Calculations on the GaSb/In₀.₂₅Al₀.₇₅P₀.₄₃₇₅Sb₀.₅₆₂₅ heterojunction, pseudomorphic on GaSb(110) with HSE06 + spin-orbit coupling yield a ΔE_c (In₀.₂₅Al₀.₇₅P₀.₄₃₇₅Sb₀.₅₆₂₅ relative to GaSb) of 0.197 eV, a ΔE_v (GaSb relative to In₀.₂₅Al₀.₇₅P₀.₄₃₇₅Sb₀.₅₆₂₅) of 0.544 eV, a calculated E_g(GaSb) of 0.593 eV and a calculated E_g(In₀.₂₅Al₀.₇₅P₀.₄₃₇₅Sb₀.₅₆₂₅) of 1.335 eV. Calculations on AlAs(100) on top of ZnSiAs₂(100), fit 4 with r²SCAN+rVV10 with dielectric-dependent hybrid r²SCAN band edges (remark: not checked against measurements) yield a ΔE_v (AlAs relative to ZnSiAs₂) of -0.50 eV and a ΔE_c (AlAs relative to ZnSiAs₂) of -0.03 eV. Calculations on the PbTiO₃/BaTiO₃ heterojunction, pseudomorphic on BaTiO₃(001) with a dielectric-dependent hybrid + spin-orbit coupling yield a ΔE_v (PbTiO₃ relative to BaTiO₃) of 0.905 eV, a calculated E_g(PbTiO₃) of 2.360 eV and a calculated E_g(BaTiO₃) of 3.187 eV. With r²SCAN+rVV10, we obtain for Ia-3 Sc2O3(110) on Pm-3m CsPbF3(110) an ideal work of separation of 0.86 J/m^2, a shortest interatomic distance across the interface of 2.05 Å and an interface dipole potential of 0.02 eV. Calculations on BAs(001) contacted by NiAl with r²SCAN with HSE06 band edges (remark: this method failed a lab check: a barrier's change between two contacts on one III–V crystal; this method failed a lab check: a barrier's change between two nitrides or other such compounds on Si or Ge) yield an electron injection barrier of 1.32 eV and a hole injection barrier of 0.44 eV. With a dielectric-dependent hybrid + spin-orbit coupling, we obtain for the LaScO₃/PbZr₀.₂₅Sn₀.₇₅O₃ heterojunction, pseudomorphic on LaScO₃(001) (remark: this method failed a lab check: barrier for electrons) a ΔE_c (PbZr₀.₂₅Sn₀.₇₅O₃ relative to LaScO₃) of -2.286 eV. With DFT (r2SCAN), we obtain for TaGe2 on InGaP2(110) an interface energy of 1.01 J/m^2. Calculations on XeF₂(110) deposited on Ba₃As₂O₈(011̄5) with r²SCAN+rVV10 yield an ideal work of separation of 0.35 J/m^2, a shortest interatomic distance across the interface of 2.75 Å and an interface dipole potential of -0.51 eV. Calculations on crystalline Ta₃Pt on a-HfSiO₄, with 2 interfacial O atoms per nm² with r²SCAN with HSE06 band edges (remark: a learned potential made the glass; doubtful) yield a hole injection barrier of 4.386 eV. With DFT (r2SCAN), we obtain for a-Zr₀.₉Al₀.₁O₁.₉₅ on top of GaN (remark: a learned potential made the glass) a dielectric layer mass density of 5.057 g/cm³ and a high-frequency dielectric constant of the insulator of 4.309. Calculations on substitutional As on the Si site at the IrSi(001)/Si(111) interface (1.3 × 10¹⁴ atoms per square centimeter) with hybrid DFT (HSE06) (remark: the contact is strongly strained; an idealized interface; the same calculation in r2SCAN failed its lab check) yield an impurity energy at the interface relative to the Si interior of -0.84 eV, a dopant energy at the interface relative to that in bulk IrSi of -0.89 eV and an E(impurity in IrSi) − E(impurity in Si) of 0.05 eV. Calculations on a-LuScO₃ on top of GaN with r²SCAN with hybrid band edges (remark: a learned potential made the glass; this method failed a lab check: barrier for electrons) yield a conduction-edge offset (LuScO₃ relative to GaN) of 1.754 eV.